C [Fd-3m], (111) surface, 12.3 Å film, hydrogen-capped by MACE-MPA-0+D3(BJ) (machine-learned potential) => surface energy relative to the bulk and H2 molecules -1.598 J/m²
2H-Ge (10-10), 6.9 Å film, hydrogen-capped by rSCAN (remark: doubtful: it includes the strain energy of another functional's geometry) => surface energy relative to the bulk and H2 molecules 0.295 J/m²